compound; symmetry; system; functional; remark; distance from the Er atom to its nearest neighbour, Te (charge 0) [Å]; displacement of the Er atom from the lattice site (charge 0) [Å]; distance from the Er atom to its nearest neighbour, Te (charge -1) [Å]; displacement of the Er atom from the lattice site (charge -1) [Å]; distance from the Er atom to its nearest neighbour, Te (charge -2) [Å]; displacement of the Er atom from the lattice site (charge -2) [Å]
2H-molybdenum(IV) telluride; P6_3/mmc; erbium substitutional on molybdenum; DD-RSH-CAM; this charge state isn't settled; 2.91; 0.01; 2.91; 0.05; 2.91; 0.04